Simulation summary

1. amorphous SiO₂ with 4.1 OH groups/nm², surface O atom (bonded to Si, and to Si of the adsorbate; 0.4 Å below the adsorbate-free surface's top heavy atom) beside the adsorbed product of the step O-Si(nPr)Cl2* + H2O → O-Si(nPr)Cl(OH)* + HCl (earlier: Si(nPr)Cl3 binds at O-H and loses Cl as HCl), 0.69 nm⁻² coverage: r2SCAN ΔSCF on r2SCAN+rVV10 geometries (remark: its lab check passed, but had no case like this; one small patch, and a learned potential made the glass; the surface is metastable, as it has a lower form; the product may have lower forms) O 1s core-level binding energy (CLBE, from the surface's pre-adsorption vacuum level, aligned to one measured peak) 538.08 eV, ΔBE(O 1s) vs. the substrate peak -0.13 eV, initial-state component of the O 1s binding energy shift with respect to the substrate line -0.15 eV, O 1s final-state shift vs. the substrate line 0.02 eV
2. pristine (1̄11) facet of m-HfO₂, surface O atom (bonded to 2 Hf, and to Ga of the adsorbate; level with the adsorbate-free surface's top heavy atom) beside intact adsorbed GaEt3, 0.76 nm⁻² coverage: r2SCAN ΔSCF on r2SCAN+rVV10 geometries (remark: its lab check passed, but had no case like this) O 1s core-level binding energy (CLBE, from the surface's pre-adsorption vacuum level, aligned to one measured peak) 534.88 eV, ΔBE(O 1s) vs. the substrate peak -0.60 eV, initial-state component of the O 1s binding energy shift with respect to the substrate line -0.75 eV, O 1s final-state shift vs. the substrate line 0.15 eV
3. amorphous Al₂O₃ with 7.2 OH groups/nm², surface O atom (bonded to H and Al, and to Si of the adsorbate; 0.1 Å below the adsorbate-free surface's top heavy atom) beside intact adsorbed SiMeCl3, 0.90 nm⁻² coverage: r2SCAN ΔSCF on r2SCAN+rVV10 geometries (remark: its lab check passed, but had no case like this; one small patch, and a learned potential made the glass; the surface is metastable, as it has a lower form; at best metastable, as a reacted form is lower; a bond of the surface opens) O 1s core-level binding energy (CLBE, from the surface's pre-adsorption vacuum level, aligned to one measured peak) 538.52 eV, ΔBE(O 1s) vs. the substrate peak 2.49 eV, initial-state component of the O 1s binding energy shift with respect to the substrate line 1.99 eV, O 1s final-state shift vs. the substrate line 0.50 eV
4. amorphous InGaZnO₄ with 6.9 OH groups/nm², surface O atom (bonded to H and Ga, and to Ga of the adsorbate; donating an H bond to O; 0.2 Å below the adsorbate-free surface's top heavy atom) beside intact adsorbed GaCl3, 0.86 nm⁻² coverage: PBEsol ΔSCF on r2SCAN+rVV10 geometries (remark: its lab check passed, but had no case like this; one small patch, and a learned potential made the glass; the surface is metastable, as it has a lower form; at best metastable, as a reacted form is lower) O 1s core-level binding energy (CLBE, from the surface's pre-adsorption vacuum level, aligned to one measured peak) 537.53 eV, ΔBE(O 1s) vs. the substrate peak 2.88 eV
5. bare NiAl (110) substrate, O atom (in C3NiO3; bonded to C; O-C 1.14 Å) of reacted Ni(CO)4 (split into C3NiO3 (on Al and Ni) and CO (on Ni)), 1.08 nm⁻² coverage: PBEsol ΔSCF on r2SCAN+rVV10 geometries (remark: its lab check passed, but had no case like this; other products may be lower; a charge-transfer final state, so the main line may lie higher) BE(O 1s) relative to the Fermi edge with single-line experimental calibration 532.89 eV